[r²SCAN+rVV10] UCdCa₂S₆ in R3: valence-band separation Ev1 − Ev2 = 0.01 eV